## Cu3Pt2Na [P6/mmm]
r²SCAN results
cell volume per atom: 15 Å³ per atom

## ScTi3Ru6Si2 [Immm], (100) surface
r²SCAN results
E_vac − EF: 4.3 eV

## Ga3Ru4Ge [Pmmm]
r²SCAN results
modulus of elasticity in shear: 95 GPa
elastic modulus: 250 GPa

## DyO4N [Aem2]
rev-vdW-DF2 results
E_f: -1.8 eV/atom

## K2PdTe2 [Immm]
r2SCAN+rVV10 results
cell volume per atom: 32 Å³ per atom

## IrMnSi2 [Fm-3m], compare: mixture
RPBE results
DFT-RPBE band gap energy Eg: 0.00 eV

## Ti20Si5B32 [P-62m]
r²SCAN results
modulus of elasticity in shear: 201 GPa
elastic modulus: 466 GPa

## InYTe2 [P63/mmc], (0001) facet
r2SCAN+rVV10 results
ionization potential (IP): 4.1 eV

## Sc3CuO6 [R-3]
r²SCAN results
maximum on-site magnetic moment: 1.03 μB
magnetization: 0.00 T
magnetic energy difference ΔE = E_other − EFM (lowest-energy other order): -6 meV per magnetic atom

## Au2Co3Ta4 [I4/mcm]
r²SCAN results
E_f: -0.1 eV/atom

## InMnF3 [Pm-3m]
r2SCAN+U results
calculated smallest direct band-gap energy Eg,dir: 3.32 eV

## MgZnHfS4 [P4122]
r2SCAN+rVV10 results
B0: 82 GPa

## Zr21Sc15B4C36 [Cm]
r²SCAN results
cell volume per atom: 13 Å³ per atom

## OsNbSb [F-43m]
HSEsol results
calculated smallest direct band-gap energy Eg,dir: 2.24 eV
calculated electronic band gap Eg with SOC included: 0.82 eV
D_calc: 11.66 g/cm3
E_hull (compound itself excluded from the hull): -151 meV per atom

## PbHgCd4O10B2 [Pnma]
r²SCAN results
B0: 124 GPa

## In3Ca2Sr2Na3O10 [C2/m]
r²SCAN results
E_f: -2.4 eV/atom